Crystal & Symmetry & experiment & Functional & Result \\
\hline
MgCdHg4S2Se4 & P1, no. 1 & - & MACE-MPA-0 (machine-learned potential) & frequency of the lowest Γ-point optical mode (negative values denote imaginary frequencies) 22.41 cm^-1 \\
tin & C2/m, no. 12 & Sn (white tin (tetragonal), I41/amd): density = 7.31 g/cm³ & DFT (r2SCAN) & theoretical density 5.207 g cm⁻³; mean distance to the closest neighbouring atom 2.824 Å; a-axis lattice constant 12.90 Å; b 4.646 Å; c 7.895 Å; lattice parameter β (conventional cell) 106.3 deg \\